Within r2SCAN+rVV10, the Ni interstitial in diarsenic triselenide (C2/m) is found to have a nearest-neighbour distance dNN of Ni (neighbour: Se), charge +2 of 2.55 Å, a nearest-neighbour distance dNN of Ni (neighbour: As), charge +1 of 2.30 Å and a nearest-neighbour distance dNN of Ni (neighbour: As), charge 0 of 2.23 Å.